Simulation summary

LuAu$_{3}$ [Pmmn, orthorhombic], r2SCAN-relaxed structure, a < c < b by r2SCAN + Boltzmann transport with a constant mean free path (remark: this method missed its lab check; the mean Hall coefficient's sign depends on the scattering that is assumed; the bands' parts of the mean Hall coefficient nearly cancel, so unequal scattering could change even its sign) => weak-field ordinary Hall coefficient at 295 K with the magnetic field along the a axis -0.493 ×10⁻¹⁰ m³/C, low-field Hall coefficient R$_{0}$ for H ∥ b at T = 295 K 0.268 ×10⁻¹⁰ m³/C, ordinary Hall resistivity per unit field ρ$_{H}$/B at 295 K for weak B along c (negative for electron-like conduction) 2.33 ×10⁻¹⁰ m³/C, direction-averaged ordinary low-field Hall coefficient R$_{H}$ at 295 K (negative for electrons) 0.701 ×10⁻¹⁰ m³/C
KHg [P-1, triclinic], r2SCAN-relaxed structure, a < b < c by r2SCAN with spin–orbit coupling => ρ·λ (constant-MFP model, with ρ taken as 3/Tr σ) 50.6 ×10⁻¹⁶ Ω m²
non-crystalline InGaZnO$_{4}$, O atom (bonded to 2 In, 1 Ga and 1 Zn; 3.84 Å from the defect) at interstitial H (charge +1; as a hydroxyl; nearest metals Ga at 2.4 Å, Zn at 2.5 Å, In at 2.7 Å, Ga at 2.8 Å and In at 3.1 Å) by r2SCAN (remark: such values missed their lab check; a learned potential made the glass) => ¹⁷O NMR quadrupolar coupling parameter C_Q -3.36 MHz, quadrupole asymmetry parameter η 0.34
clean Pt(111) surface, reaction HfCpCl3 → C5H4Cl3Hf* + H* (by C-H scission; HfCpCl3 = trichloro(cyclopentadienyl)hafnium), simulation cell cross-section 1.07 nm² by optB88-vdW//r2SCAN+rVV10 (remark: not checked against measurements; its electronic state is in doubt) => ΔE$_{rxn}$ (separated reactants → adsorbed products, surface annealed) -1.53 eV
near-interface V_O at Si(001)/SiO$_{2}$, interface model 2, 1.4 Å into the Si from interface 1, total charge 0, reaction: Si-Si + HF → Si-F + H-Si by r2SCAN+rVV10 + transition-state theory with a kT/h prefactor (remark: one path at one site in one model; may include a change elsewhere in the stack; not checked against measurements) => common logarithm of the forward rate coefficient in s⁻¹, with zero-point correction, at 125 °C -3.6, common logarithm of the forward rate coefficient in s⁻¹, with zero-point correction, at 400 °C 3.4, log10(k$_{rev}$/s⁻¹) with zero-point energy correction at 125 °C -10.1, log10(k$_{rev}$/s⁻¹) with zero-point energy correction at 400 °C -0.4
BPSG dielectric containing three boron and two phosphorus atoms per 14 silicon atoms (represented by Si$_{28}$B$_{6}$P$_{4}$O$_{75}$), reaction P-O + H2 → P-H + H-O of one molecule with one P-O bond, single site chosen for a low-energy product: bond length 1.57 Å, P under attack bound to 4 O, departing O bound to 1 P and 1 Si with a bond angle of 163° by PBE0-D3(BJ) on r2SCAN+rVV10 geometries (remark: the glass is a bond-switching model; the highest of 2 saddles; the H passes by way of another atom; a higher saddle may lie on the way) => calculated band gap E$_{g}$ at Γ for the transition structure 6.06 eV
TiI* on Si-terminated TiSi$_{2}$(021) (C49 phase, cell with a < c < b) by r2SCAN+rVV10//rev-vdW-DF2 (remark: the same calculation in rev-vdW-DF2 missed its lab check) => formation energy, ΔE$_{form}$, using solid Ti, HI gas and H$_{2}$ gas as references -2.88 eV
clean Co(0001) surface, surface Co atom (bonded to 9 Co, and to C of the adsorbate; 0.1 Å above the adsorbate-free surface's top heavy atom; one of 2 alike) beside reacted RuCp2 (split into C10H9Ru (on Co) and H (on Co)), 1.19 nm⁻² coverage by r2SCAN ΔSCF on r2SCAN+rVV10 geometries (remark: its lab check passed, but had no case like this; other products may be lower; about the mean of a spin-split line) => ΔE$_{B}$(Co 2p3/2) relative to the substrate line -0.15 eV, ΔBE_initial(Co 2p3/2) vs. substrate peak -0.15 eV, Co 2p3/2 final-state shift vs. the substrate line 0.00 eV
Pt-doped Mo(100) (one substitutional dopant, site 3.0 Å below the surface) by rev-vdW-DF2 (remark: this method missed its lab check on pure metals) => substitution energy E$_{sub}$ (Pt on the Mo site, elemental solid reference states) 0.40 eV, ΔE$_{seg}$ (this site minus the equivalent site at 4.6 Å depth) 0.25 eV
one extra Al atom in a BPSG network with three B and two P to every 14 Si, charge state q = +1, electron chemical potential at midgap, average over the cells' most stable sites by HSE06 on r2SCAN geometries (remark: not checked against measurements; the glass is a bond-switching model) => E$_{sol}$ vs. isolated Al atom -5.42 eV
4H-SiC [P63mc], B on C's site next to interstitial O, in its lowest form at each charge by r2SCAN (remark: not checked against measurements) => defect relaxation volume in charge state -1 at E$_{F}$ = E$_{VBM}$ 14.6 Å^3, relaxation volume in charge state -1 with the Fermi level at the conduction band minimum 14.2 Å^3, rate of change of the formation energy with equibiaxial tensile strain in (001), charge -1, Fermi level at the top of the valence band -433 meV/%, minimum ∂E$_{form}$/∂ε over orientations, uniaxial tension along [100] with lateral relaxation, charge state -1, Fermi level at E$_{v}$ -232 meV/%, maximum strain derivative of the defect formation energy over orientations, uniaxial tension along [100], charge state -1, Fermi level at the VBM -56 meV/%
SiMe4 adsorbed on bare Ti(0001), intact molecule, surface coverage 0.84 nm^-2 by rev-vdW-DF2 (remark: the same calculation in r2SCAN+rVV10 missed its lab check; the program warned about an electronic state) => E$_{ads}$ (negative for stable adsorption) -0.62 eV
clean W(110) surface, reaction [C6H5N]H* + Mo(NMe2)4 → [C6H5N]Mo(NMe2)3* + HNMe2 (Mo(NMe2)4 = tetrakis(dimethylamido)molybdenum) at a full inhibitor layer of aniline (bound by aniline → C6H6N* + ½ H2; 2.0 per nm²), simulation cell cross-section 1.48 nm² by optB88-vdW//r2SCAN+rVV10 (remark: not checked against measurements) => transition-state energy relative to the separated reactants 0.05 eV, activation energy from the adsorbed state 1.12 eV, final-state energy with products adsorbed, relative to reactants at infinite separation -1.31 eV, ΔE, separated reactants → separated products -1.29 eV
an extra Al atom in amorphous HfO2, charge +1, Fermi level at mid-gap, mean over cells' lowest sites by r2SCAN (remark: not checked against measurements; a learned potential made the glass; charge or spin leaves the guest in some cells; the glass settled further in some cells) => solution energy with bulk aluminum as the reference state -0.97 eV, E$_{sol}$ vs. isolated Al atom -4.56 eV
wurtzite AlN co-doped with Ca (16.7% of cation sites) and Hf (16.7% of cation sites), cell and ions relaxed to zero stress, one Al$_{32}$Ca$_{8}$Hf$_{8}$N$_{48}$ SQS cell, single ferroelectric domain by r2SCAN (remark: not checked against measurements) => piezoelectric coefficient e$_{33}$ 1.61 C/m², piezoelectric coefficient e$_{31}$ -0.73 C/m², piezoelectric coefficient e$_{15}$ -0.30 C/m², e31,f -1.54 C/m²
non-crystalline Ga$_{2}$O$_{3}$, Ga atom (with a share of the trapped electrons; neighbours O at 1.92, 1.97, 2.00 and 2.10 Å; nearest metal Ga at 2.43 Å; 5.37 Å from the defect) at interstitial H (charge -1; as a hydroxyl; nearest metals Ga at 2.4 Å, Ga at 2.4 Å, Ga at 2.5 Å, Ga at 2.8 Å and Ga at 3.2 Å) by HSE06 ΔSCF on r2SCAN geometries (remark: not checked against measurements; a learned potential made the glass; metals trap two of the electrons, and in HSE06 such forms are almost never as stable as charge +1; includes a lasting rearrangement of the glass; without the cell's charged background, about 0.2 eV higher per unit of positive charge) => Ga 2p BE shift vs. mean Ga BE of the defect-free film -0.85 eV
N on O's site in amorphous In-Ga-Zn oxide (In:Ga:Zn = 4:1:1), charge +1, as N bonded to an O, with O bonded to In at 2.20 Å, In at 2.43 Å, and N bonded to In at 2.15 Å, In at 2.20 Å, In at 2.21 Å by r2SCAN (remark: a learned potential made the glass) => length of the O–N bond 1.473 Å, wavenumber of the highest harmonic normal mode of the defect in a frozen host 802 cm⁻¹, net charge on that O (Bader partitioning) -0.86 e, net charge on that N (Bader partitioning) -0.83 e
layered hexagonal (held flat) AlN with Zn on 4.17% of the cation sites and Zr on 4.17% of the cation sites, stress-free, one quasi-random Al44Zn2Zr2N48 cell by r2SCAN (remark: not checked against measurements) => lattice parameter a 3.318 Å, c-axis lattice parameter 4.201 Å
an isolated pair of neutral Sc and Cr atoms, lowest electronic state found, head-on collision, by centre-of-mass energy by scalar-relativistic r2SCAN (remark: not checked against measurements) => distance of closest approach at 1000 eV 0.4943 Å, distance of closest approach at 3000 eV 0.3309 Å
a-In–Ga–Zn–O with cation ratio In:Ga:Zn = 5:1:3, In atom (neighbours O at 2.07, 2.10, 2.15, 2.16 and 2.17 Å; nearest metal Zn at 2.97 Å; 5.2 Å from the defect) at an O vacancy (charge +1; the missing O was bonded to 2 In and 2 Zn; nearest metals Zn at 2.0 Å, Zn at 2.0 Å, In at 2.5 Å, In at 2.7 Å and Zn at 2.8 Å) by r2SCAN (remark: a learned potential made the glass; it may ionize in a larger cell; this form is never the stable one in HSE06) => local s spin magnetization inside the PAW sphere 0.003 electrons, p-electron spin moment of the atom within its PAW sphere 0.002 electrons, local d spin magnetization in the PAW sphere 0.000 electrons
O$_{2}$_S in free-standing monolayer 1T-SnS$_{2}$ by HSE06 (remark: such sites, shapes and spins missed their lab check) => total spin moment, charge state +2 0.0 μB, total spin moment, charge state +1 1 μB, total spin moment, charge state 0 0.0 μB
the reaction CH3CH2CH2C* → CH3CH2CHC* + H* on Al-terminated RuAl(100) by r2SCAN+rVV10//rev-vdW-DF2 (remark: the same calculation in rev-vdW-DF2 missed its lab check) => E$_{a}$ from the adsorbed reactant 0.62 eV
ordered Hf$_{0.5}$Zr$_{0.5}$O$_{2}$ [P-1, triclinic], hydrogen interstitial, ordered phase of the alloy by DD-RSH-CAM (remark: a lower state may be missing; this method missed its lab check) => (1+/1-) defect level above the top of the valence band 4.78 eV, (1+/1-) defect level below the bottom of the conduction band 1.73 eV
second intermediate in In–Sb bond cleavage of InCl$_{2}$(H$_{2}$O)-SbH$_{2}$ (InSb cluster model) by H$_{3}$PO$_{4}$ in water, 3 further explicit waters, etchant at 1 mol/L, a path on which the metal first binds the new group; at this point: with the bond whole and a new group other than water on the metal by B3LYP-D4/C-PCM => length of the In–Sb bond to the leaving group 2.942 Å